Computed values

Ac (Fm-3m), no spin by r2SCAN meta-GGA => density 8.15 g/cm³, cohesive energy 3.52 eV/atom, states at Fermi level 1.912 per eV per atom; vs experimental value: Ac (fcc, Fm-3m): density 10060 kg/m³, or 10.06 g/cm³
cubic W₃GaScO₁₂ (P2₁3, No. 198) by DFT (PBEsol) => density 4.63 g/cm³, energy above competing phases 42 meV/atom